Calculated properties

crystal & symmetry & case & theory & work function [eV] \\
\hline
Pd$_{2}$NiAu(10$\bar{1}$0) surface & R$\bar{3}$m, no. 166 & t$_{film}$ = 5.6 Å & HISS & 4.83 \\
Ba$_{2}$AuCu(0 1 0) surface & Amm2, no. 38 & t$_{film}$ = 9.1 Å & r2SCAN+D3(BJ)-ATM & 2.67 \\